{"compound": "AgSnTeSe4", "space_group": "Imma", "method": "r2SCAN+rVV10", "mean interband ε2 from 800 to 2500 nm": 8.4}
{"compound": "orthorhombic CdBaGeSe4", "space_group": "No. 40", "method": "r2SCAN+rVV10", "nearest neighbours (Ge–Se) [Å]": 2.33, "nearest neighbours (Cd–Se) [Å]": 2.58, "nearest neighbours (Ba–Se) [Å]": 3.31}
{"compound": "trigonal Cr2BiTlO8", "space_group": "No. 147", "method": "r²SCAN", "elastic constant (C15) [GPa]": -3.8}
{"compound": "orthorhombic Ir2Ni3Sr", "space_group": "No. 63", "method": "r²SCAN", "volume [Å³/atom]": 16.8}
{"compound": "VMo6", "space_group": "R-3m", "method": "r²SCAN", "electrons per atom (filled shells, V 3d)": 3.8, "band centre from the Fermi level (filled shells, V 3d) [eV]": -1.93, "electrons per atom (filled shells, Mo 4d)": 5.2, "band centre from the Fermi level (filled shells, Mo 4d) [eV]": -2.82}
{"compound": "orthorhombic Zn3Ir", "space_group": "No. 59", "method": "r²SCAN", "mean Bader basin volume (Ir) [Å³]": 20.1, "mean Bader basin volume (Zn) [Å³]": 11.5}
{"compound": "Nb2Ir2SnSi", "space_group": "Pm", "method": "r²SCAN", "energy above hull [meV/atom]": 68, "cohesive energy [eV/atom]": 6.56, "density [g/cm³]": 10.68, "formation energy with spin-orbit coupling [eV/atom]": -0.721}
{"compound": "rhombohedral Y8GeBi3Te4", "space_group": "No. 166", "method": "r2SCAN+rVV10", "states at Fermi level with spin-orbit coupling [per eV per atom]": 0.38}
{"compound": "orthorhombic BaSiN2", "space_group": "No. 62", "method": "r²SCAN", "mean Bader charge (Ba) [e]": 1.41, "mean Bader charge (Si) [e]": 3.19, "mean Bader charge (N) [e]": -2.30}
{"compound": "trigonal IrCaSiO6", "space_group": "No. 163", "method": "r²SCAN", "energy above hull [meV/atom]": 73, "cohesive energy [eV/atom]": 5.50, "density [g/cm³]": 5.61, "formation energy with spin-orbit coupling [eV/atom]": -2.077, "cohesive energy with spin-orbit coupling [eV/atom]": 5.43}
{"compound": "triclinic VPb2O2F5", "space_group": "No. 2", "method": "r²SCAN", "elastic constant (C44) [GPa]": 18.3, "elastic constant (C55) [GPa]": 33.6, "elastic constant (C66) [GPa]": 20.6, "elastic constant (C14) [GPa]": -4.2, "elastic constant (C15) [GPa]": -8.4, "elastic constant (C16) [GPa]": -9.1}
{"compound": "monoclinic C5H7Br2ClN2O", "space_group": "No. 14", "method": "HSE06", "calculated band gap [eV]": 3.36}